Formula, Symmetry, System, Method, Result
GaSnO3, P-31m, -, r2SCAN meta-GGA, tensile strain at the peak stress 16 %; ideal tensile strength along c 10.49 GPa
hexagonal vanadium monosulfide (VS), "P6_3/mmc, No. 194", -, HSE06 hybrid DFT, calculated band gap 2.7 eV
trigonal BiGeTe3, "P-31m, No. 162", (0001)-oriented surface, r2SCAN+rVV10, ionization energy 5.2 eV
hexagonal BiCuSr, "P6_3/mmc, No. 194", (10-12)-oriented surface, r2SCAN meta-GGA, work function 3.4 eV
hexagonal CuCo2Ge2, "P-6m2, No. 187", -, r2SCAN meta-GGA, calculated band gap 0.0 eV
Ca3LaCr2Ti2O12, Pm, -, r2SCAN meta-GGA, largest atomic moment 1.99 μB; magnetisation 0.00 T; lead of parallel spins over the best other order -8 meV per magnetic atom
rhombohedral VMgO2, "R-3m, No. 166", -, r2SCAN+U, volume 10 Å³/atom
tetragonal CrTi10Sb5, "I422, No. 97", -, r2SCAN meta-GGA, volume 18 Å³/atom
triclinic AlBaSi5O2N7, "P1, No. 1", -, derived from diffusion Monte Carlo on cohesion (with LDA's fixed nodes) and from the RPA on formation and cohesion (on r2SCAN's orbitals), shortfall of the RPA's cohesive energy 0.27 eV per atom
monoclinic barium chromate(V) (Ba3Cr2O8), "C2, No. 5", -, r2SCAN+U, bulk modulus 79 GPa
orthorhombic TiZr2N, "Immm, No. 71", "double counting: fixed, bands: r2scan, kelvin: 600", r2SCAN+DMFT at 600 K with a fixed double counting, "magnetic ions' share of the states at the poorer edge of the gap by DMFT, taken as 0 if there is no gap or a wide band sets it 0.00 %"
orthorhombic Sn2Ga6Fe, "Amm2, No. 38", -, r2SCAN+DMFT at 600 K with a fixed double counting, "magnetic ions' share of the states at the poorer edge of the gap by DMFT, taken as 0 if there is no gap or a wide band sets it 0.00 %; mean lasting moment of the Fe atoms by DMFT 0.49 μB"
monoclinic V2Ca3O7, "P2_1, No. 4", -, r2SCAN+U, calculated band gap 0.7 eV
triclinic CuK6Si2O8, "P-1, No. 2", -, r2SCAN+rVV10, formation energy -2.2 eV/atom
orthorhombic BaOCNI, "Pnma, No. 62", (210)-oriented surface, r2SCAN meta-GGA, surface energy 0.3 J/m2
cubic AlLiRb2F6, "Fm-3m, No. 225", -, r2SCAN meta-GGA, density 4.02 g/cm³; energy above competing phases 20 meV/atom; cohesive energy 4.64 eV/atom
rhombohedral ThTb3C2, "R-3m, No. 166", -, optB86b-vdW, density 8.84 g/cm³; energy above competing phases 17 meV/atom; states at Fermi level 1.21 per eV per atom
tetragonal AlZn2AgTe4, "I-42m, No. 121", -, "an optimally tuned hybrid (PBE-based, with a spin-orbit correction)", "calculated excess of the least direct gap over the band gap, by the optimally tuned hybrid 0.00 eV"
tetragonal PdNa2H4, "I4/mmm, No. 139", -, HSE06 hybrid DFT, calculated least direct gap 3.47 eV
gamma-barium pentafluoroaluminate, "P2_1, No. 4", -, r2SCAN+rVV10, net magnetic moment 0.0 μB/atom
tetragonal Sr5Si2Bi, "I4/mcm, No. 140", -, r2SCAN meta-GGA, density 4.29 g/cm³; energy above competing phases -31 meV/atom; cohesive energy 3.29 eV/atom; states at Fermi level 0.05 per eV per atom
monoclinic BeBaSiO4, "Cm, No. 8", -, "diffusion Monte Carlo on cohesion (with LDA's fixed nodes, against r2SCAN)", correction by diffusion Monte Carlo to the cohesive energy -0.08 eV per atom
orthorhombic TiHfP, "Pnma, No. 62", -, r2SCAN meta-GGA, formation energy -1.2 eV/atom
monoclinic NiCa3Ge3, "C2/m, No. 12", -, r2SCAN meta-GGA, formation energy -0.7 eV/atom
triclinic CuCoLa3, "P-1, No. 2", -, r2SCAN meta-GGA, shear modulus 10 GPa; Young's modulus 27 GPa
BaPt2S3, P41212, -, r2SCAN meta-GGA, density 7.20 g/cm³; energy above competing phases 0 meV/atom; cohesive energy 4.88 eV/atom
orthorhombic FeLi3O3, "Pnma, No. 62", -, r2SCAN meta-GGA, net magnetic moment 0.0 μB/atom
beta-Al9Mn3Si, -, -, r2SCAN meta-GGA, formation energy -0.2 eV/atom
monoclinic Ga5Au6, "Cm, No. 8", (20-1)-oriented surface, r2SCAN meta-GGA, surface energy 0.5 J/m2
Na5SiP3, P21/c, -, r2SCAN meta-GGA, shear modulus 19 GPa; Young's modulus 48 GPa
K3BAs2, C2/c, -, r2SCAN meta-GGA, calculated band gap 1.9 eV
tetragonal Ta2ZrN, "P4/nmm, No. 129", -, r2SCAN meta-GGA, bulk modulus 216 GPa